Computed values

r2SCAN predicts that W-Y-Al amorphous alloy (20 at.% Y and 12 at.% Al, balance W) (remark: a learned potential made the glass; the alloy has partly unmixed) has a harmonic vibrational heat capacity per unit mass at 500 K of 0.168 kJ/(kg K) and a harmonic vibrational heat capacity per unit mass at 600 K of 0.169 kJ/(kg K).

r2SCAN+rVV10 predicts that a-Si36.1Ba4O26.9N32.9 (remark: a learned potential made the glass) has a harmonic vibrational heat capacity per unit mass at 100 K of 0.190 kJ/(kg K), a harmonic vibrational heat capacity per unit mass at 150 K of 0.313 kJ/(kg K), a harmonic vibrational heat capacity per unit mass at 200 K of 0.422 kJ/(kg K), a harmonic vibrational heat capacity per unit mass at 250 K of 0.517 kJ/(kg K), a harmonic vibrational heat capacity per unit mass at 300 K of 0.597 kJ/(kg K) and a harmonic vibrational heat capacity per unit mass at 400 K of 0.718 kJ/(kg K).

r2SCAN+rVV10 gives a-Si5As2Te3 (remark: a learned potential made the glass) a harmonic vibrational heat capacity per unit mass at 500 K of 0.354 kJ/(kg K) and a harmonic vibrational heat capacity per unit mass at 600 K of 0.359 kJ/(kg K).

r2SCAN+rVV10 gives a-Si39.3O24.9N35.8 (remark: a learned potential made the glass) a harmonic vibrational heat capacity per unit mass at 100 K of 0.188 kJ/(kg K), a harmonic vibrational heat capacity per unit mass at 150 K of 0.340 kJ/(kg K), a harmonic vibrational heat capacity per unit mass at 200 K of 0.478 kJ/(kg K), a harmonic vibrational heat capacity per unit mass at 250 K of 0.599 kJ/(kg K), a harmonic vibrational heat capacity per unit mass at 300 K of 0.702 kJ/(kg K) and a harmonic vibrational heat capacity per unit mass at 400 K of 0.857 kJ/(kg K).

r2SCAN predicts that Fe-B-W-Co amorphous alloy (20 at.% B, 13 at.% W and 10 at.% Co, balance Fe) (remark: a learned potential made the glass) has a harmonic vibrational heat capacity per unit mass at 100 K of 0.180 kJ/(kg K), a harmonic vibrational heat capacity per unit mass at 150 K of 0.251 kJ/(kg K), a harmonic vibrational heat capacity per unit mass at 200 K of 0.294 kJ/(kg K), a harmonic vibrational heat capacity per unit mass at 250 K of 0.321 kJ/(kg K), a harmonic vibrational heat capacity per unit mass at 300 K of 0.338 kJ/(kg K) and a harmonic vibrational heat capacity per unit mass at 400 K of 0.359 kJ/(kg K).

r2SCAN+rVV10 predicts that a-Si-Y-Al-O (cation ratio Si:Y:Al = 52:37:11) (remark: a learned potential made the glass) has a harmonic vibrational heat capacity per unit mass at 100 K of 0.225 kJ/(kg K), a harmonic vibrational heat capacity per unit mass at 150 K of 0.346 kJ/(kg K), a harmonic vibrational heat capacity per unit mass at 200 K of 0.442 kJ/(kg K), a harmonic vibrational heat capacity per unit mass at 250 K of 0.519 kJ/(kg K), a harmonic vibrational heat capacity per unit mass at 300 K of 0.580 kJ/(kg K) and a harmonic vibrational heat capacity per unit mass at 400 K of 0.669 kJ/(kg K).

r2SCAN+rVV10 gives amorphous Hf61Ba39 oxynitride with 44% N (remark: a learned potential made the glass) a harmonic vibrational heat capacity per unit mass at 500 K of 0.290 kJ/(kg K) and a harmonic vibrational heat capacity per unit mass at 600 K of 0.298 kJ/(kg K).

r2SCAN gives amorphous Co82Hf18 (remark: a learned potential made the glass; some cells are partly ordered) a harmonic vibrational heat capacity per unit mass at 500 K of 0.302 kJ/(kg K) and a harmonic vibrational heat capacity per unit mass at 600 K of 0.305 kJ/(kg K).

r2SCAN+rVV10 gives a-Te-Ga-Sb (15 at.% Ga and 13 at.% Sb, balance Te) (remark: a learned potential made the glass) a harmonic vibrational heat capacity per unit mass at 100 K of 0.173 kJ/(kg K), a harmonic vibrational heat capacity per unit mass at 150 K of 0.192 kJ/(kg K), a harmonic vibrational heat capacity per unit mass at 200 K of 0.200 kJ/(kg K), a harmonic vibrational heat capacity per unit mass at 250 K of 0.204 kJ/(kg K), a harmonic vibrational heat capacity per unit mass at 300 K of 0.206 kJ/(kg K) and a harmonic vibrational heat capacity per unit mass at 400 K of 0.208 kJ/(kg K).

r2SCAN+rVV10 gives a-Si-Al-O (cation ratio Si:Al = 84:16) (remark: a learned potential made the glass) a harmonic vibrational heat capacity per unit mass at 500 K of 0.976 kJ/(kg K) and a harmonic vibrational heat capacity per unit mass at 600 K of 1.04 kJ/(kg K).

r2SCAN+rVV10 predicts that amorphous Hf67Zr25Al8 oxide (remark: a learned potential made the glass) has a harmonic vibrational heat capacity per unit mass at 500 K of 0.373 kJ/(kg K) and a harmonic vibrational heat capacity per unit mass at 600 K of 0.386 kJ/(kg K).

r2SCAN gives Fe3NiB amorphous alloy (remark: a learned potential made the glass) a harmonic vibrational heat capacity per unit mass at 500 K of 0.496 kJ/(kg K) and a harmonic vibrational heat capacity per unit mass at 600 K of 0.505 kJ/(kg K).

r2SCAN+rVV10 predicts that a-SiN1.222 (mass density 3.076 g cm⁻³) (remark: a learned potential made the glass) has a harmonic vibrational heat capacity per unit mass at 500 K of 0.955 kJ/(kg K) and a harmonic vibrational heat capacity per unit mass at 600 K of 1.02 kJ/(kg K).

r2SCAN+rVV10 gives amorphous C81H19 at 2.206 g/cm³ (remark: a learned potential made the glass) a harmonic vibrational heat capacity per unit mass at 100 K of 0.154 kJ/(kg K), a harmonic vibrational heat capacity per unit mass at 150 K of 0.309 kJ/(kg K), a harmonic vibrational heat capacity per unit mass at 200 K of 0.481 kJ/(kg K), a harmonic vibrational heat capacity per unit mass at 250 K of 0.658 kJ/(kg K), a harmonic vibrational heat capacity per unit mass at 300 K of 0.830 kJ/(kg K) and a harmonic vibrational heat capacity per unit mass at 400 K of 1.14 kJ/(kg K).

r2SCAN+rVV10 predicts that a-Hf-Ti-La-O (cation ratio Hf:Ti:La = 57:23:20) (remark: a learned potential made the glass) has a harmonic vibrational heat capacity per unit mass at 100 K of 0.137 kJ/(kg K), a harmonic vibrational heat capacity per unit mass at 150 K of 0.205 kJ/(kg K), a harmonic vibrational heat capacity per unit mass at 200 K of 0.257 kJ/(kg K), a harmonic vibrational heat capacity per unit mass at 250 K of 0.295 kJ/(kg K), a harmonic vibrational heat capacity per unit mass at 300 K of 0.324 kJ/(kg K) and a harmonic vibrational heat capacity per unit mass at 400 K of 0.359 kJ/(kg K).

r2SCAN+rVV10 gives a-Al-Y-K-O (cation ratio Al:Y:K = 77:12:11) (remark: a learned potential made the glass) a harmonic vibrational heat capacity per unit mass at 500 K of 0.873 kJ/(kg K) and a harmonic vibrational heat capacity per unit mass at 600 K of 0.914 kJ/(kg K).

r2SCAN+rVV10 gives a-Sn-Zn-Al-O (cation ratio Sn:Zn:Al = 63:20:17) (remark: a learned potential made the glass) a harmonic vibrational heat capacity per unit mass at 500 K of 0.499 kJ/(kg K) and a harmonic vibrational heat capacity per unit mass at 600 K of 0.516 kJ/(kg K).

r2SCAN+rVV10 gives a-Se-As-Pb-Ge (25.7 at.% As, 11.4 at.% Pb and 4.3 at.% Ge, balance Se) (remark: a learned potential made the glass) a harmonic vibrational heat capacity per unit mass at 100 K of 0.199 kJ/(kg K), a harmonic vibrational heat capacity per unit mass at 150 K of 0.231 kJ/(kg K), a harmonic vibrational heat capacity per unit mass at 200 K of 0.246 kJ/(kg K), a harmonic vibrational heat capacity per unit mass at 250 K of 0.254 kJ/(kg K), a harmonic vibrational heat capacity per unit mass at 300 K of 0.259 kJ/(kg K) and a harmonic vibrational heat capacity per unit mass at 400 K of 0.264 kJ/(kg K).

r2SCAN predicts that Cu-Y-Ti amorphous alloy (23 at.% Y and 13 at.% Ti, balance Cu) (remark: a learned potential made the glass) has a harmonic vibrational heat capacity per unit mass at 500 K of 0.364 kJ/(kg K) and a harmonic vibrational heat capacity per unit mass at 600 K of 0.366 kJ/(kg K).

r2SCAN+rVV10 predicts that a-La23.4Hf10.4Al9.5O29.5N27.2 (remark: a learned potential made the glass) has a harmonic vibrational heat capacity per unit mass at 500 K of 0.364 kJ/(kg K) and a harmonic vibrational heat capacity per unit mass at 600 K of 0.374 kJ/(kg K).

r2SCAN+rVV10 gives a-Si21.5B16.3O51.6N10.6 (remark: a learned potential made the glass) a harmonic vibrational heat capacity per unit mass at 500 K of 1.06 kJ/(kg K) and a harmonic vibrational heat capacity per unit mass at 600 K of 1.14 kJ/(kg K).

r2SCAN+rVV10 predicts that a-Te-S-Ge (38 at.% S and 19 at.% Ge, balance Te) (remark: a learned potential made the glass; the alloy has partly unmixed) has a harmonic vibrational heat capacity per unit mass at 500 K of 0.300 kJ/(kg K) and a harmonic vibrational heat capacity per unit mass at 600 K of 0.302 kJ/(kg K).

r2SCAN+rVV10 gives a-(Ti0.42Te0.58)O2 (remark: a learned potential made the glass) a harmonic vibrational heat capacity per unit mass at 500 K of 0.530 kJ/(kg K) and a harmonic vibrational heat capacity per unit mass at 600 K of 0.547 kJ/(kg K).

r2SCAN+rVV10 predicts that a-Ti-Hf-W-Ta-O (cation ratio Ti:Hf:W:Ta = 45:31:15:9) (remark: a learned potential made the glass) has a harmonic vibrational heat capacity per unit mass at 500 K of 0.449 kJ/(kg K) and a harmonic vibrational heat capacity per unit mass at 600 K of 0.466 kJ/(kg K).

r2SCAN+rVV10 predicts that a-Si-Al-O (cation ratio Si:Al = 83:17) (remark: a learned potential made the glass) has a harmonic vibrational heat capacity per unit mass at 100 K of 0.262 kJ/(kg K), a harmonic vibrational heat capacity per unit mass at 150 K of 0.415 kJ/(kg K), a harmonic vibrational heat capacity per unit mass at 200 K of 0.544 kJ/(kg K), a harmonic vibrational heat capacity per unit mass at 250 K of 0.652 kJ/(kg K), a harmonic vibrational heat capacity per unit mass at 300 K of 0.743 kJ/(kg K) and a harmonic vibrational heat capacity per unit mass at 400 K of 0.882 kJ/(kg K).

r2SCAN+rVV10 gives a-Si-Te-Ge (36 at.% Te and 27 at.% Ge, balance Si) (remark: a learned potential made the glass) a harmonic vibrational heat capacity per unit mass at 100 K of 0.194 kJ/(kg K), a harmonic vibrational heat capacity per unit mass at 150 K of 0.241 kJ/(kg K), a harmonic vibrational heat capacity per unit mass at 200 K of 0.270 kJ/(kg K), a harmonic vibrational heat capacity per unit mass at 250 K of 0.287 kJ/(kg K), a harmonic vibrational heat capacity per unit mass at 300 K of 0.298 kJ/(kg K) and a harmonic vibrational heat capacity per unit mass at 400 K of 0.310 kJ/(kg K).

r2SCAN+rVV10 predicts that a-Si38.6O30.1N31.3 (remark: a learned potential made the glass) has a harmonic vibrational heat capacity per unit mass at 100 K of 0.198 kJ/(kg K), a harmonic vibrational heat capacity per unit mass at 150 K of 0.349 kJ/(kg K), a harmonic vibrational heat capacity per unit mass at 200 K of 0.486 kJ/(kg K), a harmonic vibrational heat capacity per unit mass at 250 K of 0.605 kJ/(kg K), a harmonic vibrational heat capacity per unit mass at 300 K of 0.706 kJ/(kg K) and a harmonic vibrational heat capacity per unit mass at 400 K of 0.859 kJ/(kg K).

r2SCAN+rVV10 predicts that a-Ta-Nb-La-O (cation ratio Ta:Nb:La = 60:23:17) (remark: a learned potential made the glass) has a harmonic vibrational heat capacity per unit mass at 500 K of 0.386 kJ/(kg K) and a harmonic vibrational heat capacity per unit mass at 600 K of 0.399 kJ/(kg K).

r2SCAN+rVV10 predicts that a-Al-Si-O (cation ratio Al:Si = 55:45) (remark: a learned potential made the glass) has a harmonic vibrational heat capacity per unit mass at 100 K of 0.251 kJ/(kg K), a harmonic vibrational heat capacity per unit mass at 150 K of 0.413 kJ/(kg K), a harmonic vibrational heat capacity per unit mass at 200 K of 0.552 kJ/(kg K), a harmonic vibrational heat capacity per unit mass at 250 K of 0.668 kJ/(kg K), a harmonic vibrational heat capacity per unit mass at 300 K of 0.763 kJ/(kg K) and a harmonic vibrational heat capacity per unit mass at 400 K of 0.902 kJ/(kg K).

r2SCAN predicts that Fe-B-Co amorphous alloy (26 at.% B and 12 at.% Co, balance Fe) (remark: a learned potential made the glass) has a harmonic vibrational heat capacity per unit mass at 500 K of 0.523 kJ/(kg K) and a harmonic vibrational heat capacity per unit mass at 600 K of 0.533 kJ/(kg K).

r2SCAN+rVV10 gives a-Ge-Te-Si (36 at.% Te and 22 at.% Si, balance Ge) (remark: a learned potential made the glass) a harmonic vibrational heat capacity per unit mass at 500 K of 0.293 kJ/(kg K) and a harmonic vibrational heat capacity per unit mass at 600 K of 0.296 kJ/(kg K).

r2SCAN+rVV10 predicts that a-Se-S-Ga (35 at.% S and 12 at.% Ga, balance Se) (remark: a learned potential made the glass) has a harmonic vibrational heat capacity per unit mass at 100 K of 0.257 kJ/(kg K), a harmonic vibrational heat capacity per unit mass at 150 K of 0.313 kJ/(kg K), a harmonic vibrational heat capacity per unit mass at 200 K of 0.345 kJ/(kg K), a harmonic vibrational heat capacity per unit mass at 250 K of 0.364 kJ/(kg K), a harmonic vibrational heat capacity per unit mass at 300 K of 0.375 kJ/(kg K) and a harmonic vibrational heat capacity per unit mass at 400 K of 0.388 kJ/(kg K).